[hybrid DFT (HSE06)] SnSi2Ge (Cm): V/N = 24.0 Å³ per atom